At the r2SCAN meta-GGA level, GaRhMn2 [Pmmn, #59] shows a magnetization M of 0.0 Bohr magnetons per atom.
At the r²SCAN+D4 level, Bi2RhU2 [Pn-3m, #224] shows a magnetization M of 1.0 Bohr magnetons per atom.
At the r²SCAN+U level, Re3MnLiO12 [P1, #1] shows a magnetization M of 0.0 Bohr magnetons per atom.
According to r2SCAN meta-GGA, CoAg4O4 [P42/nmc, #137] (remark: the magnetic order is undecided) has a magnetization M of 0.5 Bohr magnetons per atom.
At the r²SCAN+rVV10 level, Bi2Th [I4/mmm, #139] shows a magnetization M of 0.0 Bohr magnetons per atom.
At the r2SCAN meta-GGA level, lead metastannate [P-31m, #162] shows a magnetization M of 0.0 Bohr magnetons per atom.
According to r2SCAN meta-GGA, MnGdBaAsTe2 [Cmcm, #63] has a magnetization M of 0.0 Bohr magnetons per atom.
According to HSE06 hybrid DFT, lithium carbonate [Cmc21, #36] has a magnetization M of 0.0 Bohr magnetons per atom.